Relaxed structures from a DFT study of SiH3SiH2 adsorbed on Si-terminated tetragonal WSi2(112) precovered with 4.8 CH3 per nm²

They can include metastable forms and reference structures, such as a clean host or a free molecule. Learned potentials proposed many of the starting structures, and made any amorphous part.

A slab (C6H23Si62W24), relaxed in rev-vdW-DF2 with the first 48 atoms held:
115
Lattice="12.8777 0 0 -3.2607 9.6582 0 0 0 25" pbc="T T F"
Si 3.079 3.092 6
Si 9.518 3.092 6
Si -0.154 6.311 6
Si 6.285 6.311 6
Si 3.051 9.531 6
Si 9.49 9.531 6
Si 5.51 2.3 6.67
Si 11.949 2.3 6.67
Si 2.276 5.519 6.67
Si 8.715 5.519 6.67
Si -0.957 8.739 6.67
Si 5.482 8.739 6.67
W 1.479 1.485 7.322
W 7.918 1.485 7.322
W 4.685 4.705 7.322
W 11.124 4.705 7.322
W 1.451 7.924 7.322
W 7.89 7.924 7.322
Si 3.887 0.671 7.973
Si 10.326 0.671 7.973
Si 0.654 3.89 7.973
Si 7.093 3.89 7.973
Si 3.86 7.109 7.973
Si 10.299 7.109 7.973
Si 3.085 3.098 8.643
Si 9.524 3.098 8.643
Si -0.148 6.317 8.643
Si 6.29 6.317 8.643
Si 3.057 9.537 8.643
Si 9.496 9.537 8.643
W 5.493 2.283 9.294
W 11.932 2.283 9.294
W 2.26 5.503 9.294
W 8.699 5.503 9.294
W -0.973 8.722 9.294
W 5.465 8.722 9.294
Si 1.462 1.468 9.946
Si 7.901 1.468 9.946
Si 4.668 4.688 9.946
Si 11.107 4.688 9.946
Si 1.435 7.907 9.946
Si 7.874 7.907 9.946
Si 3.893 0.676 10.616
Si 10.332 0.676 10.616
Si 0.66 3.896 10.616
Si 7.099 3.896 10.616
Si 3.866 7.115 10.616
Si 10.304 7.115 10.616
W 6.289 6.32 11.249
W 3.05 9.53 11.224
W 3.088 3.1 11.252
W 9.525 3.101 11.257
W -0.144 6.32 11.261
W 9.497 9.54 11.256
Si 5.506 2.279 11.908
Si 11.948 2.304 11.886
Si 2.277 5.532 11.904
Si 8.719 5.522 11.882
Si -0.944 8.734 11.897
Si 5.448 8.747 11.904
Si 7.883 1.439 12.777
Si 1.453 1.459 12.791
Si 4.665 4.675 12.8
Si 11.095 4.681 12.823
Si 7.853 7.899 12.788
Si 1.487 7.96 12.767
W 3.9 0.695 13.149
W 10.339 0.694 13.139
W 0.676 3.906 13.132
W 7.128 3.909 13.131
W 10.312 7.135 13.13
W 3.892 7.141 13.155
Si -0.174 6.294 13.849
Si 3.052 3.038 13.86
Si 9.476 3.052 13.866
Si 6.247 6.263 13.852
Si 9.44 9.503 13.856
Si 2.847 9.306 14.444
Si 5.752 2.136 14.45
Si 11.977 2.372 14.511
Si 2.403 5.457 14.534
Si 8.709 5.633 14.502
Si -1.005 8.85 14.525
Si 5.519 8.79 14.508
H 1.827 7.957 16.264
C 2.384 8.905 16.262
C 11.985 2.357 16.412
C 2.312 5.336 16.442
C 8.727 5.672 16.403
C 5.847 8.614 16.38
C -1.156 8.84 16.427
H 6.927 8.43 16.498
H 4.999 0.022 16.697
Si 5.549 2.825 16.707
H 2.249 4.28 16.747
H 5.355 4.315 16.66
H 8.724 6.723 16.736
H -2.091 8.351 16.736
H 2.115 0.219 16.8
H 11.246 1.655 16.824
H 0.113 2.076 16.765
H -1.11 3.371 16.786
H 7.86 5.159 16.843
H 9.652 5.202 16.773
H 1.414 5.85 16.817
H 5.291 7.78 16.834
H 3.198 5.79 16.908
H -0.311 8.309 16.886
H 3.265 8.778 16.906
H 5.609 9.546 16.912
H 8.699 2.417 17.029
H 4.377 2.252 17.458
Si 7.506 2.389 17.936
H 7.439 1.032 18.56
H 7.733 3.389 19.024

A slab (C6H23Si62W24), relaxed in rev-vdW-DF2 with the first 48 atoms held:
115
Lattice="12.8777 0 0 -3.2607 9.6582 0 0 0 25" pbc="T T F"
Si 3.079 3.092 6
Si 9.518 3.092 6
Si -0.154 6.311 6
Si 6.285 6.311 6
Si 3.051 9.531 6
Si 9.49 9.531 6
Si 5.51 2.3 6.67
Si 11.949 2.3 6.67
Si 2.276 5.519 6.67
Si 8.715 5.519 6.67
Si -0.957 8.739 6.67
Si 5.482 8.739 6.67
W 1.479 1.485 7.322
W 7.918 1.485 7.322
W 4.685 4.705 7.322
W 11.124 4.705 7.322
W 1.451 7.924 7.322
W 7.89 7.924 7.322
Si 3.887 0.671 7.973
Si 10.326 0.671 7.973
Si 0.654 3.89 7.973
Si 7.093 3.89 7.973
Si 3.86 7.109 7.973
Si 10.299 7.109 7.973
Si 3.085 3.098 8.643
Si 9.524 3.098 8.643
Si -0.148 6.317 8.643
Si 6.29 6.317 8.643
Si 3.057 9.537 8.643
Si 9.496 9.537 8.643
W 5.493 2.283 9.294
W 11.932 2.283 9.294
W 2.26 5.503 9.294
W 8.699 5.503 9.294
W -0.973 8.722 9.294
W 5.465 8.722 9.294
Si 1.462 1.468 9.946
Si 7.901 1.468 9.946
Si 4.668 4.688 9.946
Si 11.107 4.688 9.946
Si 1.435 7.907 9.946
Si 7.874 7.907 9.946
Si 3.893 0.676 10.616
Si 10.332 0.676 10.616
Si 0.66 3.896 10.616
Si 7.099 3.896 10.616
Si 3.866 7.115 10.616
Si 10.304 7.115 10.616
W 9.518 3.098 11.249
W 6.282 6.301 11.225
W 3.093 3.081 11.284
W -0.147 6.328 11.262
W 3.041 9.545 11.269
W 9.508 9.542 11.255
Si 5.478 2.326 11.896
Si 11.952 2.295 11.882
Si 2.285 5.521 11.896
Si 8.683 5.537 11.881
Si -0.958 8.743 11.901
Si 5.498 8.694 11.895
Si 7.958 1.468 12.635
Si 1.45 1.476 12.818
Si 4.728 4.736 12.771
Si 11.076 4.672 12.79
Si 1.433 7.898 12.785
Si 7.804 7.816 12.895
W 10.347 0.68 13.124
W 0.651 3.916 13.134
W 3.883 7.133 13.149
W 10.301 7.12 13.12
W 7.155 3.933 13.153
W 3.906 0.699 13.302
Si 9.426 9.493 13.839
Si 9.49 3.027 13.854
Si 3.03 3.136 13.871
Si -0.2 6.272 13.852
Si 3.098 9.435 13.851
Si 5.987 2.09 14.369
Si 6.107 6.093 14.392
Si 11.905 2.414 14.502
Si 8.816 5.521 14.492
Si 2.275 5.593 14.529
Si 5.706 8.62 14.491
Si -1.031 8.729 14.529
Si 4.248 0.868 15.8
H 5.568 1.921 15.986
C 5.775 5.725 16.255
C 11.809 2.348 16.404
H 5.773 4.635 16.406
C 9.072 5.412 16.381
C 2.063 5.678 16.423
C -1.273 8.518 16.421
C 5.621 8.947 16.37
H 8.655 0.359 16.503
H 1.744 9.436 16.532
H 10.139 5.203 16.559
H 4.804 6.133 16.56
H -1.944 7.657 16.553
H 10.865 1.887 16.728
H 1.166 5.129 16.742
H 1.961 6.738 16.709
H -0.233 1.756 16.806
H -0.996 3.363 16.826
H 8.467 4.619 16.845
H 6.604 8.75 16.828
H 2.934 5.262 16.95
H 6.544 6.16 16.909
H 8.834 6.375 16.86
H 4.855 8.352 16.885
H -1.766 9.397 16.866
H 1.78 2.568 17.028
H -0.343 8.314 16.974
Si 3.109 2.072 17.485
H 3.933 3.25 17.897
H 2.908 1.202 18.686

A slab (C6H23Si62W24), relaxed in rev-vdW-DF2 with the first 48 atoms held:
115
Lattice="12.8777 0 0 -3.2607 9.6582 0 0 0 25" pbc="T T F"
Si 3.079 3.092 6
Si 9.518 3.092 6
Si -0.154 6.311 6
Si 6.285 6.311 6
Si 3.051 9.531 6
Si 9.49 9.531 6
Si 5.51 2.3 6.67
Si 11.949 2.3 6.67
Si 2.276 5.519 6.67
Si 8.715 5.519 6.67
Si -0.957 8.739 6.67
Si 5.482 8.739 6.67
W 1.479 1.485 7.322
W 7.918 1.485 7.322
W 4.685 4.705 7.322
W 11.124 4.705 7.322
W 1.451 7.924 7.322
W 7.89 7.924 7.322
Si 3.887 0.671 7.973
Si 10.326 0.671 7.973
Si 0.654 3.89 7.973
Si 7.093 3.89 7.973
Si 3.86 7.109 7.973
Si 10.299 7.109 7.973
Si 3.085 3.098 8.643
Si 9.524 3.098 8.643
Si -0.148 6.317 8.643
Si 6.29 6.317 8.643
Si 3.057 9.537 8.643
Si 9.496 9.537 8.643
W 5.493 2.283 9.294
W 11.932 2.283 9.294
W 2.26 5.503 9.294
W 8.699 5.503 9.294
W -0.973 8.722 9.294
W 5.465 8.722 9.294
Si 1.462 1.468 9.946
Si 7.901 1.468 9.946
Si 4.668 4.688 9.946
Si 11.107 4.688 9.946
Si 1.435 7.907 9.946
Si 7.874 7.907 9.946
Si 3.893 0.676 10.616
Si 10.332 0.676 10.616
Si 0.66 3.896 10.616
Si 7.099 3.896 10.616
Si 3.866 7.115 10.616
Si 10.304 7.115 10.616
W 3.086 3.101 11.248
W 9.536 3.113 11.244
W 6.291 6.321 11.248
W 3.046 9.526 11.23
W -0.144 6.323 11.268
W 9.498 9.539 11.253
Si 5.532 2.271 11.888
Si 11.945 2.302 11.883
Si 2.271 5.532 11.9
Si 8.716 5.521 11.883
Si -0.945 8.733 11.898
Si 5.449 8.765 11.887
Si 1.451 1.458 12.784
Si 4.663 4.68 12.771
Si 11.1 4.687 12.801
Si 7.855 7.896 12.776
Si 1.484 7.963 12.776
Si 7.782 1.346 13.031
W 3.908 0.709 13.146
W 10.339 0.69 13.133
W 0.672 3.901 13.137
W 7.113 3.904 13.129
W 3.899 7.136 13.147
W 10.31 7.136 13.14
Si 9.464 3.04 13.826
Si 3.039 3.062 13.845
Si 6.264 6.256 13.85
Si -0.181 6.295 13.864
Si 9.435 9.502 13.851
Si 2.902 9.373 14.325
Si 5.546 2.345 14.489
Si 11.99 2.339 14.512
Si 2.385 5.483 14.503
Si 8.739 5.583 14.511
Si 5.597 8.708 14.493
Si -1.02 8.899 14.518
C 2.617 9.063 16.207
C 11.947 2.3 16.413
C 5.569 2.607 16.376
C 8.725 5.54 16.412
H 2.73 7.989 16.418
C 5.859 8.676 16.382
C -1.19 8.974 16.413
H 1.609 9.386 16.495
H 5.397 3.68 16.56
H 6.927 8.467 16.555
H 1.942 0.37 16.709
H 8.9 0.006 16.814
H 11.304 1.491 16.789
H 0.09 2.165 16.806
H 6.566 2.355 16.771
H 11.565 3.264 16.786
H 7.981 4.831 16.802
Si 2.383 5.054 16.84
H 9.725 5.254 16.775
H 8.503 6.547 16.802
H -2.055 8.39 16.759
H 3.338 9.606 16.835
H 4.807 2.025 16.913
H 5.253 7.912 16.89
H -0.289 8.592 16.912
H 2.479 3.565 17.024
H -0.728 5.749 17.078
H 3.585 5.65 17.521
Si 0.457 5.756 17.993
H 0.626 7.142 18.522
H 0.159 4.848 19.143

A slab (C6H23Si62W24), relaxed in rev-vdW-DF2 with the first 48 atoms held:
115
Lattice="12.8777 0 0 -3.2607 9.6582 0 0 0 25" pbc="T T F"
Si 3.079 3.092 6
Si 9.518 3.092 6
Si -0.154 6.311 6
Si 6.285 6.311 6
Si 3.051 9.531 6
Si 9.49 9.531 6
Si 5.51 2.3 6.67
Si 11.949 2.3 6.67
Si 2.276 5.519 6.67
Si 8.715 5.519 6.67
Si -0.957 8.739 6.67
Si 5.482 8.739 6.67
W 1.479 1.485 7.322
W 7.918 1.485 7.322
W 4.685 4.705 7.322
W 11.124 4.705 7.322
W 1.451 7.924 7.322
W 7.89 7.924 7.322
Si 3.887 0.671 7.973
Si 10.326 0.671 7.973
Si 0.654 3.89 7.973
Si 7.093 3.89 7.973
Si 3.86 7.109 7.973
Si 10.299 7.109 7.973
Si 3.085 3.098 8.643
Si 9.524 3.098 8.643
Si -0.148 6.317 8.643
Si 6.29 6.317 8.643
Si 3.057 9.537 8.643
Si 9.496 9.537 8.643
W 5.493 2.283 9.294
W 11.932 2.283 9.294
W 2.26 5.503 9.294
W 8.699 5.503 9.294
W -0.973 8.722 9.294
W 5.465 8.722 9.294
Si 1.462 1.468 9.946
Si 7.901 1.468 9.946
Si 4.668 4.688 9.946
Si 11.107 4.688 9.946
Si 1.435 7.907 9.946
Si 7.874 7.907 9.946
Si 3.893 0.676 10.616
Si 10.332 0.676 10.616
Si 0.66 3.896 10.616
Si 7.099 3.896 10.616
Si 3.866 7.115 10.616
Si 10.304 7.115 10.616
W 3.076 3.089 11.284
W 9.533 3.092 11.299
W -0.154 6.315 11.262
W 6.287 6.321 11.263
W 3.061 9.544 11.267
W 9.496 9.539 11.277
Si 5.513 2.294 11.894
Si 2.268 5.528 11.886
Si 8.72 5.527 11.888
Si -0.953 8.726 11.898
Si 5.481 8.741 11.886
Si 11.926 2.293 12.01
Si 1.529 1.438 12.567
Si 4.662 4.699 12.738
Si 7.858 7.901 12.732
Si 7.863 1.457 12.8
Si 11.138 4.709 12.778
Si 1.43 7.892 12.77
W 3.92 0.676 13.149
W 7.082 3.923 13.129
W 3.871 7.127 13.134
W 10.314 7.16 13.148
W 10.307 0.625 13.168
W 0.728 3.913 13.152
Si 3.103 3.055 13.878
Si 9.375 3.227 13.852
Si -0.151 6.235 13.869
Si 6.233 6.274 13.867
Si 3.007 9.478 13.877
Si 9.439 9.512 13.889
Si 5.559 2.373 14.527
Si 2.451 5.498 14.519
Si 8.604 5.718 14.498
Si -0.715 8.596 14.53
Si 5.489 8.702 14.509
Si 0.524 2.051 14.753
H 10.479 1.083 15.154
C 10.12 2.175 15.252
H 10.996 2.704 15.655
H 9.336 2.103 16.023
C 5.559 2.295 16.429
C 2.443 5.489 16.423
C -0.681 8.54 16.438
C 5.457 8.716 16.414
C 0.819 1.912 16.63
H -1.131 5.114 16.665
H 0.145 7.879 16.749
H 8.314 0.013 16.787
H 4.838 1.558 16.813
H 6.566 2.029 16.787
H 5.316 3.291 16.834
H 1.725 4.771 16.842
H 3.456 5.248 16.787
Si 8.649 5.91 16.844
H 2.192 6.499 16.786
H 4.82 7.903 16.791
H 6.475 8.591 16.816
H 1.881 2.073 16.869
H -1.619 8.139 16.85
H -0.496 9.536 16.862
H 0.501 0.944 17.041
H 0.243 2.715 17.117
H 8.62 7.379 17.165
H 7.499 5.271 17.573
Si 10.668 5.055 17.705
H 10.505 3.618 18.096
H -1.731 5.803 18.908

A slab (C6H23Si62W24), relaxed in rev-vdW-DF2 with the first 48 atoms held:
115
Lattice="12.8777 0 0 -3.2607 9.6582 0 0 0 25" pbc="T T F"
Si 3.079 3.092 6
Si 9.518 3.092 6
Si -0.154 6.311 6
Si 6.285 6.311 6
Si 3.051 9.531 6
Si 9.49 9.531 6
Si 5.51 2.3 6.67
Si 11.949 2.3 6.67
Si 2.276 5.519 6.67
Si 8.715 5.519 6.67
Si -0.957 8.739 6.67
Si 5.482 8.739 6.67
W 1.479 1.485 7.322
W 7.918 1.485 7.322
W 4.685 4.705 7.322
W 11.124 4.705 7.322
W 1.451 7.924 7.322
W 7.89 7.924 7.322
Si 3.887 0.671 7.973
Si 10.326 0.671 7.973
Si 0.654 3.89 7.973
Si 7.093 3.89 7.973
Si 3.86 7.109 7.973
Si 10.299 7.109 7.973
Si 3.085 3.098 8.643
Si 9.524 3.098 8.643
Si -0.148 6.317 8.643
Si 6.29 6.317 8.643
Si 3.057 9.537 8.643
Si 9.496 9.537 8.643
W 5.493 2.283 9.294
W 11.932 2.283 9.294
W 2.26 5.503 9.294
W 8.699 5.503 9.294
W -0.973 8.722 9.294
W 5.465 8.722 9.294
Si 1.462 1.468 9.946
Si 7.901 1.468 9.946
Si 4.668 4.688 9.946
Si 11.107 4.688 9.946
Si 1.435 7.907 9.946
Si 7.874 7.907 9.946
Si 3.893 0.676 10.616
Si 10.332 0.676 10.616
Si 0.66 3.896 10.616
Si 7.099 3.896 10.616
Si 3.866 7.115 10.616
Si 10.304 7.115 10.616
W 9.518 3.098 11.249
W 6.282 6.301 11.224
W 3.093 3.081 11.284
W -0.147 6.328 11.262
W 3.041 9.545 11.27
W 9.507 9.54 11.257
Si 5.478 2.325 11.896
Si 11.952 2.295 11.882
Si 2.285 5.521 11.896
Si 8.683 5.535 11.883
Si -0.957 8.743 11.901
Si 5.495 8.694 11.898
Si 7.959 1.467 12.636
Si 1.449 1.476 12.821
Si 4.729 4.736 12.768
Si 11.075 4.672 12.792
Si 1.433 7.898 12.786
Si 7.816 7.829 12.864
W 10.348 0.68 13.124
W 0.651 3.916 13.133
W 3.882 7.131 13.149
W 10.301 7.12 13.12
W 7.154 3.934 13.154
W 3.906 0.699 13.302
Si 9.427 9.494 13.844
Si 9.488 3.028 13.855
Si 3.03 3.136 13.871
Si -0.2 6.271 13.852
Si 3.101 9.432 13.854
Si 5.99 2.087 14.369
Si 6.095 6.083 14.407
Si 11.902 2.418 14.502
Si 8.803 5.535 14.493
Si 2.277 5.586 14.53
Si 5.728 8.599 14.492
Si -1.031 8.731 14.529
Si 4.25 0.866 15.799
H 5.57 1.92 15.987
C 5.747 5.705 16.262
C 11.809 2.353 16.404
H 5.681 4.614 16.396
C 9.064 5.417 16.381
C 2.062 5.671 16.423
C -1.273 8.517 16.42
C 5.638 8.937 16.369
H 8.682 0.351 16.498
H 1.748 9.432 16.527
H 10.133 5.213 16.555
H 4.805 6.165 16.583
H -1.943 7.655 16.55
H 10.869 1.884 16.73
H 1.169 5.114 16.74
H 1.95 6.73 16.709
H -0.227 1.771 16.806
H -1.006 3.37 16.823
H 8.464 4.619 16.842
H 6.617 8.73 16.832
H 6.545 6.079 16.919
H 8.822 6.376 16.866
H 4.865 8.35 16.883
H -1.766 9.394 16.868
H 1.781 2.556 17.037
H 2.936 5.263 16.95
H -0.343 8.31 16.973
Si 3.111 2.061 17.49
H 3.933 3.24 17.905
H 2.914 1.186 18.688

A slab (C6H18Si60W24), relaxed in rev-vdW-DF2 with the first 48 atoms held:
108
Lattice="12.8777 0 0 -3.2607 9.6582 0 0 0 25" pbc="T T F"
Si 3.079 3.092 6
Si 9.518 3.092 6
Si -0.154 6.311 6
Si 6.285 6.311 6
Si 3.051 9.531 6
Si 9.49 9.531 6
Si 5.51 2.3 6.67
Si 11.949 2.3 6.67
Si 2.276 5.519 6.67
Si 8.715 5.519 6.67
Si -0.957 8.739 6.67
Si 5.482 8.739 6.67
W 1.479 1.485 7.322
W 7.918 1.485 7.322
W 4.685 4.705 7.322
W 11.124 4.705 7.322
W 1.451 7.924 7.322
W 7.89 7.924 7.322
Si 3.887 0.671 7.973
Si 10.326 0.671 7.973
Si 0.654 3.89 7.973
Si 7.093 3.89 7.973
Si 3.86 7.109 7.973
Si 10.299 7.109 7.973
Si 3.085 3.098 8.643
Si 9.524 3.098 8.643
Si -0.148 6.317 8.643
Si 6.29 6.317 8.643
Si 3.057 9.537 8.643
Si 9.496 9.537 8.643
W 5.493 2.283 9.294
W 11.932 2.283 9.294
W 2.26 5.503 9.294
W 8.699 5.503 9.294
W -0.973 8.722 9.294
W 5.465 8.722 9.294
Si 1.462 1.468 9.946
Si 7.901 1.468 9.946
Si 4.668 4.688 9.946
Si 11.107 4.688 9.946
Si 1.435 7.907 9.946
Si 7.874 7.907 9.946
Si 3.893 0.676 10.616
Si 10.332 0.676 10.616
Si 0.66 3.896 10.616
Si 7.099 3.896 10.616
Si 3.866 7.115 10.616
Si 10.304 7.115 10.616
W 6.28 6.3 11.236
W 3.055 9.54 11.249
W 9.511 9.552 11.245
W 3.089 3.099 11.261
W 9.517 3.102 11.254
W -0.146 6.321 11.259
Si 5.505 2.312 11.876
Si 11.95 2.299 11.877
Si 2.286 5.517 11.893
Si 8.68 5.543 11.883
Si -0.959 8.74 11.88
Si 5.507 8.707 11.885
Si 1.454 1.466 12.795
Si 7.906 1.451 12.751
Si 4.705 4.738 12.778
Si 11.088 4.676 12.784
Si 1.426 7.9 12.79
Si 7.754 7.782 13.04
W 10.35 0.682 13.129
W 0.662 3.913 13.135
W 3.88 7.143 13.143
W 10.312 7.126 13.132
W 3.912 0.693 13.166
W 7.14 3.918 13.185
Si 3.038 9.484 13.85
Si 9.435 9.48 13.826
Si 9.513 3.034 13.852
Si 3.031 3.105 13.853
Si -0.199 6.28 13.862
Si 5.585 2.288 14.335
Si 6.136 6.179 14.32
Si 11.98 2.354 14.501
Si 8.86 5.488 14.499
Si 2.251 5.626 14.516
Si -0.944 8.782 14.5
Si 5.503 8.801 14.488
C 5.864 5.87 16.206
C 11.982 2.322 16.404
H 5.963 4.794 16.417
C 9.113 5.449 16.389
C 2.139 5.556 16.42
C -0.939 8.791 16.402
C 5.471 9.086 16.373
H 8.533 0.5 16.535
H 4.86 6.205 16.494
H 10.181 5.241 16.564
H 1.221 5.036 16.731
H 2.084 0.147 16.761
H 11.235 1.621 16.803
H 0.105 2.025 16.758
H -1.105 3.333 16.791
H 3.004 5.019 16.836
H 6.592 6.411 16.828
H 8.892 6.438 16.821
H 2.133 6.578 16.833
H -1.668 8.079 16.816
H 0.069 8.533 16.765
H 6.455 8.853 16.808
H 8.506 4.685 16.894
H 4.7 8.495 16.888
